Within GGA-PBEsol, KHgSb in P63mc is found to have a crystal density of 5.166 g cm⁻³, a ⟨d_NN⟩ of 3.020 Å, a unit-cell edge length a of 4.819 Å, a c-axis lattice parameter of 11.56 Å and a mean bond length between the Hg site and its 3 nearest neighbours of 2.790 Å.
Al4NiRh2Mn in Cmmm, orthorhombic was studied in GGA-PBEsol, where its crystal density equals 7.008 g cm⁻³, its ⟨d_NN⟩ equals 2.514 Å, its unit-cell edge length a equals 5.807 Å, its lattice parameter b equals 11.75 Å, its c-axis lattice parameter equals 5.935 Å and its mean bond length between the Rh site and its 8 nearest neighbours equals 2.561 Å.
Within GGA-PBE, cubic Pb2CoTeO6 (+2% (001) biaxial strain) (remark: not the ground state) is found to have a crystal density of 8.661 g cm⁻³, a ⟨d_NN⟩ of 2.142 Å, a shortest Pb–neighbor distance in the first coordination shell of 2.851 Å, a longest Pb bond length in the first coordination shell of 2.913 Å and a strain perpendicular to the (001) plane of -2.537 %. Measurements on unstrained Pb2CoTeO6 (cubic, Fm-3m) find a density of 8.994 g/cm³ (single crystal, X-ray density from cell).
Within GGA-PBEsol, Pb4Zn2Se4TeS in Amm2 is found to have a crystal density of 7.575 g cm⁻³, a ⟨d_NN⟩ of 2.625 Å, a unit-cell edge length a of 6.041 Å, a lattice parameter b of 6.040 Å, a c-axis lattice parameter of 17.24 Å and a mean bond length between the Zn site and its 6 nearest neighbours of 2.842 Å.
Within rev-vdW-DF2, Sn7MgO8 in R3m is found to have a crystal density of 5.559 g cm⁻³, a ⟨d_NN⟩ of 2.177 Å, a unit-cell edge length a of 3.778 Å, a c-axis lattice parameter of 71.26 Å and a mean bond length between the Mg site and its 2 nearest neighbours of 2.068 Å.
Within GGA-PBE, diplatinum silicide in P6_3/mmc, hexagonal is found to have a crystal density of 15.25 g cm⁻³, a ⟨d_NN⟩ of 2.516 Å, a unit-cell edge length a of 4.082 Å, a c-axis lattice parameter of 6.313 Å and a mean first-shell distance at the Pt site of 2.789 Å. Experimentally, Pt2Si (α, ZrH2 type, I4/mmm) has a density of 15.196 g/cm³ (at 34 at.% Si, X-ray density).
zirconium silicate in P2_1, monoclinic was studied in GGA-PBE, where its crystal density equals 2.885 g cm⁻³, its ⟨d_NN⟩ equals 1.759 Å, its unit-cell edge length a equals 5.990 Å, its lattice parameter b equals 4.251 Å, its c-axis lattice parameter equals 8.288 Å and its β (conventional cell) equals 90.03 deg. When ZrSiO4 (phase not stated) is measured, the density is 4.7 g/cm³.
Mg3S2Se in Cm was studied in r²SCAN, where its crystal density equals 2.520 g cm⁻³, its ⟨d_NN⟩ equals 2.466 Å, its unit-cell edge length a equals 14.92 Å, its lattice parameter b equals 4.085 Å, its c-axis lattice parameter equals 9.651 Å and its β (conventional cell) equals 104.6 deg.